Simulation summary

## gas-phase reaction HfCl3(OSiH3) → HfCl2(OSiH3) + Cl
a collision-limit estimate on ωB97M(2)//PBE0-D3(BJ) results
remark: not checked against measurements
log10(k∞,max/s⁻¹) at 200 °C: -38.0
log10(k∞,max/s⁻¹) at 300 °C: -28.2
log10(k∞,max/s⁻¹) at 400 °C: -21.4

## gas-phase reaction ZrCl4(NHMe2) → ZrCl4 + HNMe2
a collision-limit estimate on PBE0-D3(BJ) results
remark: not checked against measurements
log10(k∞,max/s⁻¹) at 200 °C: 7.0
log10(k∞,max/s⁻¹) at 300 °C: 8.9
log10(k∞,max/s⁻¹) at 400 °C: 10.2

## gas-phase reaction ZrBr2 → ZrBr + Br
a collision-limit estimate on PBE0-D3(BJ) results
remark: not checked against measurements; a ground state's spin is unsure; spin-orbit coupling is treated only roughly
log10(k∞,max/s⁻¹) at 200 °C: -33.7
log10(k∞,max/s⁻¹) at 300 °C: -25.1
log10(k∞,max/s⁻¹) at 400 °C: -19.0

## gas-phase reaction SiH3(OCH2CF3) → SiH3 + OCH2CF3
a collision-limit estimate on ωB97M(2)//PBE0-D3(BJ) results
remark: not checked against measurements
log10(k∞,max/s⁻¹) at 200 °C: -32.9
log10(k∞,max/s⁻¹) at 300 °C: -23.8
log10(k∞,max/s⁻¹) at 400 °C: -17.5

## gas-phase reaction ZrCl4(thf) → ZrCl4 + THF, thf: tetrahydrofuran
a collision-limit estimate on ωB97M-V//PBE0-D3(BJ) results
remark: not checked against measurements
log10(k∞,max/s⁻¹) at 200 °C: 7.9
log10(k∞,max/s⁻¹) at 300 °C: 9.6
log10(k∞,max/s⁻¹) at 400 °C: 10.8

## gas-phase reaction Hf(hmds)(OMe)3 → Hf(OMe)3 + hmds, hmds: bis(trimethylsilyl)amido
a collision-limit estimate on r2SCAN-D4//PBE0-D3(BJ) results
remark: not checked against measurements
log10(k∞,max/s⁻¹) at 200 °C: -26.3
log10(k∞,max/s⁻¹) at 300 °C: -17.8
log10(k∞,max/s⁻¹) at 400 °C: -11.8

## gas-phase reaction ZrCl3(NEt2) → ZrCl3 + NEt2
a collision-limit estimate on ωB97M(2)//PBE0-D3(BJ) results
remark: not checked against measurements
log10(k∞,max/s⁻¹) at 200 °C: -23.0
log10(k∞,max/s⁻¹) at 300 °C: -15.6
log10(k∞,max/s⁻¹) at 400 °C: -10.5

## the gas-phase reaction SiMeCl3 → SiMeCl2 + Cl
a collision-limit estimate on ωB97M(2)//PBE0-D3(BJ) results
remark: not checked against measurements
log10(k∞,max/s⁻¹) at 200 °C: -34.2
log10(k∞,max/s⁻¹) at 300 °C: -25.2
log10(k∞,max/s⁻¹) at 400 °C: -18.9

## gas-phase reaction CaH2 → CaH + H
a collision-limit estimate on ωB97M(2)//PBE0-D3(BJ) results
remark: not checked against measurements
log10(k∞,max/s⁻¹) at 200 °C: -11.4
log10(k∞,max/s⁻¹) at 300 °C: -6.7
log10(k∞,max/s⁻¹) at 400 °C: -3.4

## the gas-phase reaction GeCl3(OSiH3) → GeCl2(OSiH3) + Cl
a collision-limit estimate on CCSD(T)//PBE0-D3(BJ) results
remark: not checked against measurements
log10(k∞,max/s⁻¹) at 200 °C: -25.2
log10(k∞,max/s⁻¹) at 300 °C: -17.9
log10(k∞,max/s⁻¹) at 400 °C: -12.7

## the gas-phase reaction [Zr(OMe)4]2 → 2 Zr(OMe)4
a collision-limit estimate on r2SCAN-D4//PBE0-D3(BJ) results
remark: not checked against measurements
log10(k∞,max/s⁻¹) at 200 °C: 3.2
log10(k∞,max/s⁻¹) at 300 °C: 5.7
log10(k∞,max/s⁻¹) at 400 °C: 7.5

## gas-phase reaction Co(iPr-amd)2 → Co(iPr-amd) + iPr-amd, iPr-amd: N,N'-diisopropylacetamidinato
a collision-limit estimate on PBE0-D3(BJ) results
remark: not checked against measurements
log10(k∞,max/s⁻¹) at 200 °C: -24.5
log10(k∞,max/s⁻¹) at 300 °C: -16.6
log10(k∞,max/s⁻¹) at 400 °C: -11.0